| compound | system | theory | remark | Gibbs free energy barrier at 25 °C (largest rise from the reactants or any preceding minimum) [kJ/mol] |
|---|---|---|---|---|
| Si–H bond of SiH2(NH2)–H, a polysilazane or hydrogen-rich nitride cluster model, cleaved by HF2⁻ in water | 3 additional explicit water molecules, 1 M etchant, associative pathway, not the lowest path found | LC-ωPBE-D3(BJ)/SMD//B3LYP-D4 | this method missed its lab check | 72.9 |